DFT results

At the optB88-vdW level, NbWS3Se (P3m1) shows a density of states within about 0.2 eV of the Fermi energy of 0.462 states/eV per atom.